Simulation summary

Compound  Space group  System  Theory  Remark  Result
gaseous AsH2(OiPr)  -  name: isopropoxyarsine  binary-encounter-Bethe (BEB) theory on G0W0 levels//ωB97X-D3(BJ)  not checked against measurements  total electron impact ionisation cross-section at 100 eV 14.6 Å²; total electron impact ionisation cross-section at 200 eV 11.5 Å²; total electron impact ionisation cross-section at 500 eV 6.70 Å²; total electron impact ionisation cross-section at 1000 eV 4.05 Å²
hexagonal La2O3  P-3m1, No. 164  Bi-for-La substitution, net spin 0 μB at charge +2 and 1 μB at charge +1  r2SCAN  one charge is never the lowest (negative U); one vibration describes it poorly; from an extrapolated curve; such values missed their lab check  Huang–Rhys factor for lattice relaxation after the charge-state change +1 → +2, evaluated in charge state +2 51
a-InGaZnO (In:Ga:Zn = 4:1:1)  -  In atom (with a share of the trapped electrons; neighbours O at 2.08, 2.15 and 2.16 Å; nearest metal Zn at 2.74 Å; 1.78 Å from the defect) at an O vacancy with one H 4.2 Å away (charge -1; as H on metal; the missing O was bonded to 1 In and 2 Ga; the metals nearest to the vacant site are Zn at 1.7 Å, In at 1.8 Å, In at 2.3 Å, In at 2.4 Å and Ga at 3.5 Å)  r2SCAN ΔSCF  not checked against measurements; a learned potential made the glass; metals trap two of the electrons, and in HSE06 such forms are almost never as stable as charge +1; without the cell's charged background, about 0.2 eV higher per unit of positive charge  ΔE_B(In 3d) with respect to the pristine-film In average 0.05 eV
BN  F-43m  C on N's site next to Mg on B's site, charge -1, spin 1/2, about C3v symmetry, nucleus: B with 1 C at 1.54 Å and 3 N at 1.57 to 1.58 Å, 1.54 Å from the atom with the most spin, mean of 3 alike  r2SCAN on HSE06 geometries  in a test radical the isotropic part was over 25% off the all-electron value  isotropic hyperfine parameter a for ¹¹B -26.9 MHz; A_dip(¹¹B) (A∥ = A_iso + 2A_dip) 2.85 MHz
isolated Ru adatom at the A-type step (square microfacet) of Os(0001)  -  -  RPBE  the same calculation in r2SCAN+rVV10 missed its lab check on metal adatoms  E_ads at the step foot (vs. free atom, negative = bound) -6.256 eV
GaAs  -  complex formed by a Zn-for-Ga substitution and a H interstitial defect, charge 0, C3v symmetry, atom: the defect's H, with 1 As and 1 Zn as neighbours  r2SCAN  -  maximum eigenvalue of the atom's 3×3 on-site Hessian block (all other atoms frozen) 17.8 eV/Å²; intermediate principal value of the onsite force-constant tensor Φ_ii (all other atoms clamped) 0.51 eV/Å²; on-site IFC (softest axis, other atoms fixed) 0.50 eV/Å²; harmonic ZPE(H) − ZPE(D) 53 meV
substitutional Ga on the As site near the interface of Al2O3 on cation-terminated In0.5Ga0.5As(001)  -  5.0 Å into the In0.5Ga0.5As from interface 1, the upper cation-terminated (001) face of In0.5Ga0.5As against Al2O3, at a site bonded to 2 Ga + 2 In  HISS  one site in one model; one charge is only metastable; the same calculation in HSE06 missed its lab check  trap energy E_T − E_V for the -1/-2 transition, with respect to the In0.5Ga0.5As valence band 0.91 eV
Ta-doped 2H-MoTe2 (P63/mmc) with 2% of Mo sites substituted (2.6×10²⁰ cm⁻³)  -  bulk layered crystal, periodic array of neutral dopants, at the undoped r2SCAN+rVV10 lattice, no spin-orbit coupling  r2SCAN on r2SCAN+rVV10 geometries  not checked against measurements  VBM energy of the doped crystal relative to the pristine VBM, after alignment at the host cores 0.028 eV; spectral weight P_Km(k) of the valence band edge state 95 %; percentage contribution of tantalum to the valence band maximum (VBM) 2.0 %; doping-induced conduction band edge shift (aligned at the host cores) 0.013 eV; conduction-band-edge spectral weight after doping 99 %; percentage contribution of tantalum to the conduction band minimum (CBM) 0.4 %
TaN(100) (cubic, clean, distorted)  -  C atom (bonded to 2 H, N and C; one of 4 alike) of intact adsorbed Zr(NEtMe)4, coverage 0.65 per nm²  r2SCAN on r2SCAN+rVV10 geometries  the thin slab distorts; the surface is metastable, as it has a lower form  ground-state QTAIM charge of C 0.34 e; range of initial-state C 1s core-level shifts among like atoms (max − min) 0.38 eV
amorphous In-Ga mixed oxide with a molar In-to-Ga ratio of 1:5  -  O atom (bonded to 3 Ga; 2.45 Å from the defect) at an O vacancy holding one H (charge -1; as H on metal; the missing O was bonded to 4 Ga; nearest metals Ga at 1.4 Å, Ga at 1.8 Å, Ga at 2.3 Å, Ga at 2.5 Å and Ga at 3.3 Å)  HSE06 on r2SCAN geometries  such values missed their lab check; a learned potential made the glass; it may ionize in a larger cell; metals trap two of the electrons, and in HSE06 such forms are almost never as stable as charge +1  NQCC C_Q for ¹⁷O 5.47 MHz
Ge  Fd-3m  ordered alloy with B on 1 of 16 Ge sites, neutral Ge15B cell of symmetry F-43m  r2SCAN  good to about 1 Å³  (V_alloy − V_host) per B atom -21.5 Å^3
initially bare 4H-SiC(11-20), after adsorbing 7.5 HBr per nm²  -  1.07 nm² cell  r2SCAN+rVV10  -  number of broken back bonds per cell 0
fully passivated Si(100)-2×1 with one NH2 on each dimer atom along one side of the row and one H on each along the other  -  band of the rock of NH2 bonded to Si (3 modes per cell) at the reacting site before the step N-H* + SiMe3(NMe2) → N-SiMe3* + HNMe2, 1.2 nm² cell  rev-vdW-DF2  not checked against measurements  infrared intensity per cell for polarization perpendicular to the surface 0.2 km/mol
homoepitaxial Ru adatom at the A step of Ru(0001) (square microfacet, Mn in every third edge site)  -  -  RPBE  the same calculation in r2SCAN+rVV10 missed its lab check on barriers; the added element's arrangement is assumed  diffusion barrier for hops on the terrace above the step 0.726 eV; step-edge diffusion barrier (hopping along the step's foot) 1.304 eV; descent saddle-point energy for the hop mechanism, relative to the upper-edge adsorption site 0.883 eV; ES barrier for descent by hopping, E_saddle(step) − E_saddle(terrace) 0.390 eV; E_ex for descent of the step (from the upper edge) 0.478 eV; ES barrier for descent by exchange, E_saddle(step) − E_saddle(terrace) -0.015 eV
anatase TiO2  I41/amd, No. 141  complex formed by a N-for-O substitution and a N-for-O substitution, charge -1, spin 1/2, about C1 symmetry, nucleus: N with 3 Ti at 1.96 to 2.05 Å, part of the defect and with the most spin  DD-PBE0 on HSE06 geometries  this charge is never the stable one  isotropic ¹⁴N hfcc 16.9 MHz; ¹⁴N dipolar HFCC A_dip (A∥ = A_iso + 2A_dip) 32.6 MHz; quadrupolar coupling constant C_Q for nitrogen-14 5.51 MHz; site spin magnetisation (Voronoi-cell integration) 0.743 electrons
pristine TiN(100)  -  surface Ti atom (bonded to 5 N, and to N of the adsorbate; 0.1 Å below the adsorbate-free surface's top heavy atom) beside intact adsorbed MeNH2, coverage 0.86 per nm²  PBEsol ΔSCF on r2SCAN+rVV10 geometries  its lab check passed, but had no case like this; its calibration, in a metal, may not carry over  Ti 2p3/2 binding energy (referenced to the Fermi level, calibrated to one measured line) 454.87 eV